crystal  symmetry  method  volume [Å³ per atom]
WAu  Cmme  r2SCAN+SOC  16.6